{"formula": "monoclinic HfO2", "sg": "P21/c", "case": "Ba on Hf's site next to Zr on Hf's site, charge -2, atom: Ba with 7 O at 2.36 to 2.61 Å, part of the defect", "xc": "HSE06 ΔSCF on r²SCAN geometries", "remark": "such values missed their lab check, which had only other elements", "ΔE_B(Ba 3d) relative to Ba_Hf (q = -2) [eV]": 0.04}